First-principles data

Q: What does DD-PBE0 on HSE06 geometries give for B on Si's site next to interstitial Si in diamond cubic Si (space group Fd-3m) (charge 0, spin 1/2, about Cs symmetry, nucleus: Si with 4 Si at 2.33 to 2.36 Å, 3.25 Å from the atom with the most spin) (remark: this charge is never the stable one)?
A: The spin density integrated over the atom's Voronoi cell is 0.134 electrons.

Q: What does HSE06 give for F_{O}–V_{O} in baddeleyite-type HfO2 (charge -2, spin 1/2, on the O site with 4 Hf at a mean 2.20 Å and the O site with 3 Hf at a mean 2.08 Å, about C1 symmetry, nucleus: Hf with 6 O at 2.06 to 2.32 Å, with the most spin)?
A: The spin density integrated over the atom's Voronoi cell is 0.223 electrons, the net s-electron spin within the atom's projector augmented-wave sphere is 0.001 electrons, the p-orbital spin population in the atom's PAW sphere is 0.004 electrons and the integrated d spin density inside the atomic PAW sphere is 0.152 electrons.

Q: What does r2SCAN on HSE06 geometries give for Co on Si's site in 4H-SiC (space group P63mc) (4H polytype, charge -2, spin 3/2, on the hexagonal site of Si, about C3v symmetry, nucleus: C with 4 Si at 1.87 to 1.91 Å, 4.78 Å from the atom with the most spin, mean of 3 alike)?
A: The spin density integrated over the atom's Voronoi cell is 0.005 electrons.